DFT results

hybrid DFT (HSE06) predicts that a Ga dangling bond (backed by two As and one O) with added Br near the interface of Al2O3 on cation-terminated In0.5Ga0.5As(001) (0.4 Å into the In0.5Ga0.5As from interface 1, the upper cation-terminated (001) face of In0.5Ga0.5As against Al2O3) (remark: one site in one model; shallow levels aren't counted; a lower structure may be missing) has a charge state stable throughout the band gap of In0.5Ga0.5As of 0.00 e.